Calculated properties

MACE-MPA-0 (machine-learned potential) gives PbSbO2I (Cmcm) a heat of formation of -1.3 eV per atom.

PBEsol+D3(BJ) predicts that Cs$_{3}$F$_{2}$Cl (No. 164) (remark: doubtful: it includes the strain energy of another functional's geometry) has a heat of formation of -2.7 eV per atom.

DFT-HSE06 predicts that Ca$_{3}$RuFe$_{2}$O$_{9}$ (No. 164) (remark: doubtful: it includes the strain energy of another functional's geometry) has a heat of formation of -2.0 eV per atom.

DFT-HSE06 gives Y$_{2}$Co$_{3}$Al (No. 166) (remark: doubtful: it includes the strain energy of another functional's geometry) a heat of formation of 0.0 eV per atom.

DFT-r2SCAN predicts that La$_{3}$MoW$_{2}$N$_{6}$ (No. 12) has a heat of formation of -1.2 eV per atom.

DFT-PBEsol predicts that Hf$_{4}$Co$_{2}$Ni$_{2}$Si$_{5}$Ge$_{3}$ (No. 8) has a heat of formation of -0.6 eV per atom.

r2SCAN+SOC predicts that CaRh2Si2 (I4/mmm) (remark: doubtful: it includes the strain energy of another functional's geometry) has a heat of formation of -1.0 eV per atom.

MACE-MPA-0 (machine-learned potential) gives IrCu3 (R-3m) a heat of formation of 0.1 eV per atom.

WC predicts that Sn$_{3}$SiO$_{8}$ (No. 143) (remark: doubtful: it includes the strain energy of another functional's geometry) has a heat of formation of -1.6 eV per atom.

r2SCAN+rVV10 gives Ti$_{4}$RhCo (No. 123) (remark: doubtful: it includes the strain energy of another functional's geometry) a heat of formation of -0.5 eV per atom.

DFT-PBEsol gives Fe$_{2}$Co$_{5}$RuGa$_{8}$ (No. 139) a heat of formation of -0.3 eV per atom.

MACE-MPA-0 (machine-learned potential) gives Zr$_{3}$Ti$_{4}$N$_{7}$ (No. 166) a heat of formation of -1.7 eV per atom.

DFT-r2SCAN gives In$_{2}$Al$_{3}$P$_{3}$Sb$_{2}$ (No. 160) a heat of formation of -0.3 eV per atom.

PET-MAD-S 1.6+D3(BJ) (machine-learned potential) predicts that TaNb2Se6H3 (Cm) has a heat of formation of -0.8 eV per atom.

r2SCAN+rVV10 predicts that Pt$_{2}$SSe$_{2}$Te (No. 4) has a heat of formation of -0.3 eV per atom.

TM gives Ca3Zn4 (Immm) (remark: doubtful: it includes the strain energy of another functional's geometry) a heat of formation of -0.1 eV per atom.

DFT-r2SCAN predicts that V$_{9}$Ir (No. 12) has a heat of formation of -0.2 eV per atom.

DFT-PBEsol gives TiMn$_{7}$In (No. 44) (remark: doubtful) a heat of formation of 0.1 eV per atom.

MS0 predicts that ZrNbFe2As2 (Pmn21) (remark: doubtful: it includes the strain energy of another functional's geometry) has a heat of formation of -0.6 eV per atom.

DFT-PBEsol predicts that Ti$_{3}$NbCo$_{8}$Al$_{4}$ (No. 221) has a heat of formation of -0.6 eV per atom.

rev-vdW-DF2 predicts that an isolated sheet of Ge$_{4}$Se$_{3}$Te (No. 11) (thickness 1 layer) has a heat of formation of -0.1 eV per atom.

PET-OMat-S (machine-learned potential) gives GdSc$_{3}$Cu$_{16}$Ga$_{4}$ (No. 215) a heat of formation of -0.3 eV per atom.

SCAN+rVV10 gives Co$_{3}$Ni$_{5}$ (No. 10) (remark: doubtful: it includes the strain energy of another functional's geometry) a heat of formation of 0.0 eV per atom.

r2SCAN+D3(BJ) predicts that orthorhombic Ta2WVS8 (Pmm2) has a heat of formation of -1.2 eV per atom.

DFT-r2SCAN gives Ag$_{2}$BiSbSe$_{4}$ (No. 74) a heat of formation of -0.3 eV per atom.

PET-OMat-S (machine-learned potential) predicts that MnCrAl2B2 (C2/m) has a heat of formation of -0.4 eV per atom.

r2SCAN+D3(BJ) predicts that HfSnPtS$_{6}$ (No. 8) has a heat of formation of -1.0 eV per atom.

DFT-PBEsol predicts that VW$_{2}$Cr$_{3}$ (No. 123) has a heat of formation of 0.0 eV per atom.

BEEF-vdW gives Co$_{5}$GeSi$_{4}$ (No. 83) (remark: doubtful: it includes the strain energy of another functional's geometry) a heat of formation of -0.3 eV per atom.

PET-OMat-S+D3(BJ) (machine-learned potential) gives HfSe$_{2}$I$_{2}$ (No. 2) a heat of formation of -1.0 eV per atom.

DFT-HSE06 gives TiBi2 (I4/mcm) (remark: doubtful: it includes the strain energy of another functional's geometry) a heat of formation of -0.2 eV per atom.

DFT-HSE06 predicts that KAgReBr5Cl (P1) has a heat of formation of -0.9 eV per atom.